PBEsol predicts that Mg1 Sc4 Se8 Zn1 (F$\bar{4}$3m, no. 216) has a V/N of 23.8 Å3/atom. PBE predicts that Nb2 Ta2 W1 (Fmm2, no. 42) has a V/N of 17.7 Å3/atom. MACE-MPA-0 (machine-learned potential) predicts that Hf1 O5 W1 (Pmc2$_1$, no. 26) has a V/N of 18.0 Å3/atom. MACE-MPA-0 (machine-learned potential) gives B2 Mn1 V1 (Amm2, no. 38) a V/N of 8.6 Å3/atom.